F-doped SnO2 (P42/mnm, 1.04% of O sites substituted, 5.7×10²⁰ cm⁻³) (regularly spaced neutral dopants, constrained to the pristine r2SCAN cell, no SO coupling) was studied in LAK on r2SCAN geometries (remark: the same calculation in HSE06 missed its lab check), where its computed change in the band gap (undoped host with as many electrons in jellium) equals -0.001 eV, its rise of the absorption edge (undoped host with as many electrons in jellium) equals 0.991 eV, its optical effective mass (undoped host with as many electrons in jellium) equals 0.350 m_e and its unscreened plasma energy (undoped host with as many electrons in jellium) equals 1.50 eV.
S-doped GaN (P63mc, 1.39% of N sites substituted, 6.1×10²⁰ cm⁻³) (regularly spaced neutral dopants, constrained to the pristine r2SCAN cell, no SO coupling) was studied in TASK on r2SCAN geometries (remark: the same calculation in HSE06 missed its lab check), where its computed change in the band gap (undoped host with as many electrons in jellium) equals -0.024 eV, its rise of the absorption edge (undoped host with as many electrons in jellium) equals 1.050 eV, its optical effective mass (undoped host with as many electrons in jellium) equals 0.362 m_e and its unscreened plasma energy (undoped host with as many electrons in jellium) equals 1.53 eV.
β-phase Ga2O3 (C2/m) at a doping level of 3.2×10²¹ cm⁻³ (Ge substituting for 8.33% of the Ga atoms) (ordered array of neutral impurities, 4 nearest-neighbor O, pure host's r2SCAN lattice, local symmetry C_s, spin-orbit coupling neglected) was studied in r²SCAN (remark: the same calculation in HSE06 missed its lab check; another form is close in energy, and other methods may prefer it), where its computed change in the band gap (undoped host with as many electrons in jellium) equals -0.043 eV, its rise of the absorption edge (undoped host with as many electrons in jellium) equals 1.880 eV, its optical effective mass (undoped host with as many electrons in jellium) equals 0.591 m_e and its unscreened plasma energy (undoped host with as many electrons in jellium) equals 2.72 eV.
2H-MoSe2 (P63/mmc) with P on 2.08% of the Se sites (6.7×10²⁰ cm⁻³) (bulk layered crystal, periodic array of neutral dopants, at the undoped r2SCAN+rVV10 lattice, no spin-orbit coupling) was studied in TASK on r2SCAN+rVV10 geometries (remark: the same calculation in HSE06 missed its lab check), where its computed change in the band gap (undoped host with as many holes in jellium) equals 0.006 eV.
Within r²SCAN, bulk Si (Fd-3m) containing Te_Si defects at a site fraction of 0.781% (3.9×10²⁰ cm⁻³) (regularly spaced neutral dopants, constrained to the pristine r2SCAN cell, no SO coupling) (remark: the same calculation in HSE06 missed its lab check) is found to have a computed change in the band gap (undoped host with as many electrons in jellium) of -0.008 eV, an optical effective mass (undoped host with as many electrons in jellium) of 0.361 m_e and a unscreened plasma energy (undoped host with as many electrons in jellium) of 1.72 eV.
Within r²SCAN, Si3Ge (P-4m2) doped with gallium to 3.8×10²⁰ cm⁻³ (3.12% of the germanium sites) (atomically ordered alloy, neutral dopants on a regular lattice, r2SCAN cell of the dopant-free crystal, SOC off) (remark: the same calculation in HSE06 missed its lab check) is found to have a computed change in the band gap (undoped host with as many holes in jellium) of 0.008 eV, an optical effective mass (undoped host with as many holes in jellium) of 0.324 m_e and a unscreened plasma energy (undoped host with as many holes in jellium) of 1.27 eV.
bulk InP (F-43m) in which 1.56% of the phosphorus sites are occupied by selenium (impurity density 3.1×10²⁰ cm⁻³) (periodically repeated neutral impurity, at the pure host's r2SCAN+rVV10 lattice constants, SOC not included) was studied in LAK on r2SCAN geometries (remark: the same calculation in HSE06 missed its lab check), where its computed change in the band gap (undoped host with as many electrons in jellium) equals -0.003 eV.
ZnO (P63mc) with F on 6.25% of the O sites (2.6×10²¹ cm⁻³) (periodic array of neutral dopants, at the undoped r2SCAN lattice, no spin-orbit coupling) was studied in TASK on r2SCAN geometries (remark: the same calculation in HSE06 missed its lab check), where its computed change in the band gap (undoped host with as many electrons in jellium) equals -0.145 eV, its rise of the absorption edge (undoped host with as many electrons in jellium) equals 1.833 eV, its optical effective mass (undoped host with as many electrons in jellium) equals 0.556 m_e and its unscreened plasma energy (undoped host with as many electrons in jellium) equals 2.56 eV.
bulk InAs (F-43m) in which 1.56% of the arsenic sites are occupied by germanium (impurity density 2.8×10²⁰ cm⁻³) (periodically repeated neutral impurity, at the pure host's r2SCAN+rVV10 lattice constants, SOC not included) was studied in TASK on r2SCAN geometries (remark: the same calculation in HSE06 missed its lab check), where its computed change in the band gap (undoped host with as many holes in jellium) equals 0.006 eV, its rise of the absorption edge (undoped host with as many holes in jellium) equals 0.251 eV, its optical effective mass (undoped host with as many holes in jellium) equals 0.452 m_e and its unscreened plasma energy (undoped host with as many holes in jellium) equals 0.920 eV.
Within r2SCAN on r2SCAN+rVV10 geometries, MoS2 (2H polytype, P63/mmc) containing 7.7×10²⁰ V atoms per cm³ on 4.17% of its Mo lattice sites (bulk layered material, ordered neutral dopants, lattice constants fixed at pristine r2SCAN+rVV10 values, SOC neglected) (remark: the same calculation in HSE06 missed its lab check) is found to have a computed change in the band gap (undoped host with as many holes in jellium) of 0.009 eV, an optical effective mass (undoped host with as many holes in jellium) of 0.861 m_e and a unscreened plasma energy (undoped host with as many holes in jellium) of 1.11 eV.
bulk Ge (Fd-3m) containing Te_Ge defects at a site fraction of 1.85% (8.1×10²⁰ cm⁻³) (periodically repeated neutral dopants, lattice constants fixed at the undoped r2SCAN values, no SOC, L-point conduction band edge) was studied in TASK on r2SCAN geometries (remark: the same calculation in HSE06 missed its lab check; the band edge that is followed isn't the host's outermost in this method), where its computed change in the band gap (undoped host with as many electrons in jellium) equals -0.028 eV.
bulk SiGe (F-43m) in which 1.56% of the silicon sites are occupied by phosphorus (impurity density 3.7×10²⁰ cm⁻³) (atomically ordered alloy, neutral dopants on a regular lattice, r2SCAN cell of the dopant-free crystal, SOC off) was studied in LAK on r2SCAN geometries (remark: the same calculation in HSE06 missed its lab check), where its computed change in the band gap (undoped host with as many electrons in jellium) equals -0.001 eV, its optical effective mass (undoped host with as many electrons in jellium) equals 0.338 m_e and its unscreened plasma energy (undoped host with as many electrons in jellium) equals 1.22 eV.